We ran HSE06 on r2SCAN+rVV10 geometries on a Pca2_1 Hf₀.₅Zr₀.₅O₂ (111) slab in vacuum (4 cation layers) (P ∥ c, alt. Hf/Zr planes, F⁻ ads. on (+) face, O swapped for F on (−) face, 1 each per 45 Å²) (remark: not checked against measurements; the k-mesh can miss a band edge) and found that its EA (bulk band edge, positive polar face) is 2.70 eV and its bulk-based EA of the negatively polarized surface is 2.25 eV.
When a Pca2_1 ZrO₂ (111) slab in vacuum (5 cation layers) (1×2 slab, polar c axis, OH⁻ and H⁺ adsorbed on the positive and negative faces respectively, 1 of each per 92 Å² cell) is calculated with r2SCAN+rVV10 (remark: not checked against measurements; sensitive to the arrangement of H; the k-mesh can miss a band edge), the EA (bulk band edge, positive polar face) is 2.17 eV and the bulk-based EA of the negatively polarized surface is 2.91 eV.
When an antipolar Pbca HfO₂ (010) slab in vacuum (6 cation layers) (Miller indices referred to a 10.0 × 5.2 × 5.0 Å cell, 2 H₂O adsorbed per 50 Å² surface cell on each side) is calculated with r2SCAN+rVV10 (remark: not checked against measurements; sensitive to the arrangement of H; the k-mesh can miss a band edge), the EA (bulk band edge, mean of both faces) is 2.29 eV.